DFT results

SnZnO2 (Pm), (010) surface, 5.1 Å film / hybrid DFT (HSE06) / theoretical energy gap: 2.22 eV